optB88-vdW//r2SCAN+rVV10 run on clean TiN(100), reaction RuCpEt(CO)2 → Ru(C5H5)(CO)2* + Et* (RuCpEt(CO)2 = dicarbonyl(cyclopentadienyl)(ethyl)ruthenium) at a full inhibitor layer of acetylacetone (enol) (bound by Hacac → C5H7O2* + ½ H2; 3.4 per nm²), less one molecule per cell,, 1.78 nm² periodic slab model (remark: not checked against measurements; its electronic state is in doubt) finished: transition-state energy (relative to the separated reactants) = 0.50 eV, activation barrier (from the adsorbed state) = 1.11 eV, shift of the transition-state energy by the inhibitor (inhibited less uninhibited surface, each at its best site) = 0.80 eV
transition-state theory on HSE06-D3(BJ)//r2SCAN+rVV10 run on amino-functionalized HfO₂(001) (monoclinic phase, μ-NH₂ coverage 3.8/nm², μ-OH coverage 3.8/nm²), Mo(CO)6 adsorbed, 1.06 nm² periodic slab model (remark: not checked against measurements; the slab has a lower form) finished: Arrhenius activation energy of molecular desorption (250 °C) = 0.65 eV, log10 of the rate constant of molecular desorption in s⁻¹ (150 °C) = 9.2, log10 of the rate constant of molecular desorption in s⁻¹ (250 °C) = 10.7, log10 of the rate constant of molecular desorption in s⁻¹ (350 °C) = 11.7, log10 of the rate constant of molecular desorption in s⁻¹ (450 °C) = 12.4
transition-state theory on optB88-vdW//r2SCAN+rVV10 run on bare Mo(110), reaction [O]* + MoF6 → F* + [O]MoF5* at a full inhibitor layer of acetic acid (bound by AcOH → C2H3O* + O* + ½ H2; 3.9 per nm²), 1.54 nm² cell, gas at 10 Pa (remark: not checked against measurements; the adsorbed precursor is ionized, so this holds only at about one per cell; with estimated vibrations) finished: log10 of the forward rate per site in s⁻¹, ignoring the reverse reaction (400 °C) = 4.1
transition-state theory on HSE06-D3(BJ)//r2SCAN+rVV10 run on wurtzite CoO(0001) with 5.7 bridging OH per nm² (a model of cobalt's native oxide), tricarbonyl(trimethylenemethane)ruthenium adsorbed on a full inhibitor layer of aniline (bound by aniline + OH* → C6H6N* + H2O; 3.6 per nm²), 1.40 nm² cell, gas at 10 Pa (remark: not checked against measurements; with estimated vibrations) finished: log10 of the equilibrium fractional coverage by the intact molecule, ignoring reactions (250 °C) = -7.9